Crystal & Symmetry & Case & Method & Remark & Result \\
\hline
Pt$_2$AgGa & P4/mmm, no. 123 & - & GGA-PBEsol & - & average volume per atom 15.1 Å³ per atom \\
TaNb$_2$WGa$_2$ & P4mm, no. 99 & (1+1) SL & PET-OMat-S (machine-learned potential) & - & formation energy per atom -0.10 eV atom⁻¹ \\
Li$_2$Nb$_2$FeRuPb$_2$ & P$\bar{4}$m2, no. 115 & (1+1) SL & DFT-LDA & doubtful & electron effective mass 0.43 m_e \\
Mo$_2$RhCu$_5$ & Amm2, no. 38 & - & vdW-DF & - & electronic DOS in a window of about ±0.4 eV centered on the Fermi energy 0.848 states/eV per atom \\
PdPtNi$_6$ & P$\bar{3}$m1, no. 164 & (2+2) SL & r2SCAN meta-GGA & - & computed band-gap energy 0.00 eV \\
Pt$_3$Rh$_3$Mg$_4$In$_2$ & P4/mmm, no. 123 & (1+1) SL & rev-vdW-DF2 & doubtful & electronic DOS in a window of about ±0.4 eV centered on the Fermi energy 0.277 states/eV per atom \\
orthorhombic PdGe & - & - & GGA-PBEsol & - & formation energy per atom -0.51 eV atom⁻¹ \\
NaLaNiCuAs2 & P-6m2 & 2 + 2 superlattice & OFR2 & - & electronic DOS in a window of about ±0.4 eV centered on the Fermi energy 0.526 states/eV per atom \\
Ga$_3$P$_2$As & I$\bar{4}$m2, no. 119 & - & GW (G0W0 from r²SCAN) & - & computed band-gap energy 2.04 eV \\
KInO$_2$ & P6$_3$/mmc, no. 194 & - & r2SCAN meta-GGA & - & strong optical absorption onset E$_{onset}$ at 10 μm⁻¹ 3.996 eV; R(589 nm) 10.52 %; optical constant n at 589 nm 1.960; 589 nm extinction coefficient 0.000; optical constant n at 193 nm 2.236; 193 nm extinction coefficient 0.525 \\
HfTaSi & Ima2 & - & TM & doubtful: it includes the strain energy of another functional's geometry & formation energy per atom -0.77 eV atom⁻¹ \\
Tl$_2$Ag$_2$SeS & P4mm, no. 99 & (1+1) SL & r2SCAN meta-GGA & - & formation energy per atom -0.29 eV atom⁻¹ \\